Calculated properties

With r²SCAN, we obtain for ZrCoNiZn (space group F-43m) a unit cell dimension a of 6.018 angstrom, a crystallographic density Dx of 8.359 g/cm³, a mean nearest-neighbour distance of 2.606 angstrom and a minimum nearest-neighbour distance of 2.606 angstrom.

Calculations on an Y₆Al₂O(111) slab (space group Fm-3m) (d_slab = 10.9 Å) with r²SCAN yield a calculated E_gap of 0.00 eV.

With GGA-PBEsol, we obtain for a MgScGa(10-10) slab (space group P6₃/mmc) (d_slab = 8.2 Å) an E_surf of 1.69 J m⁻².

Calculations on Ag₄Al₅ (space group P-1) with HSE12 yield a calculated E_gap of 0.00 eV.

Calculations on La on the Sr site in SrPd₂Ga₅ (space group Immm) (on 1 of 4 sublattice sites) with GGA-PBEsol yield an electronic DOS in a window of about ±0.4 eV centered on the Fermi energy of 0.315 states/eV per atom.

With GGA-PBEsol, we obtain for a neutral Au vacancy in Y₂AuZn (space group P4/mmm) (32-atom supercell, referenced to the pure elements) a formation enthalpy of 2.18 eV.

Calculations on a neutral In vacancy in Rh₂NiInB (space group P4/mmm) (30-atom supercell, referenced to the pure elements) with r²SCAN yield a formation enthalpy of 3.88 eV.

Calculations on Sb on the Ge site in K₃H₂GeNO₃ (space group P-1) (on 1 of 4 sublattice sites) with HSE yield a substitution energy of 2.74 eV.

With r²SCAN, we obtain for Au4In3Sb3 (space group P3m1) a V/N of 24.2 A^3/atom.

With r²SCAN+D3(BJ), we obtain for a sheet of TiSn4S5Se5 (space group Cm) (2 layers) a mean nearest-neighbour distance of 2.567 angstrom, a z_max − z_min of the atomic positions of 9.360 angstrom and an average spacing between adjacent layers of 6.086 angstrom.

Calculations on a niobium diphosphide(010) slab (space group C2/m) (d_slab = 8.1 Å) with r²SCAN yield a mean nearest-neighbour distance of 2.400 angstrom, a film thickness (nucleus to nucleus) of 6.654 angstrom and a minimum nearest-neighbour distance of 2.148 angstrom.

With GGA-PBEsol, we obtain for InAlPSb (space group Cm) a CBM effective mass of 0.13 mₑ.